Calculated properties

| compound | symmetry | case | method | remark | ¹⁷O isotropic hyperfine coupling constant [MHz] | ¹⁷O anisotropic HFCC A_aniso (A∥ = A_iso + 2A_aniso) [MHz] |
|---|---|---|---|---|---|---|
| monoclinic HfO2 | P21/c | Sc on Hf's site next to Sn on Hf's site, charge 0, spin 1/2, about C1 symmetry, nucleus: O with 2 Hf at 2.02 to 2.10 Å and 1 Sc at 2.05 Å, 2.76 Å from the atom with the most spin | r2SCAN on HSE06 geometries | in a test radical the isotropic part was over 25% off the all-electron value | -8.72 | -8.26 |